Task: estimate the DFT-HSE06 result for the (110) face of ScHf₄Rh₅ (space group P4/mmm, no. 123) (film thickness 4.6 Å) (remark: doubtful: it includes the strain energy of another functional's geometry).
Answer: surface energy σ 1.52 J m-2

Q: What does DFT-PBEsol give for the (100) face of ordered AlP₀.₄As₀.₆ (space group C2, no. 5) (film thickness 8.8 Å)?
A: The surface energy σ is 1.47 J m-2.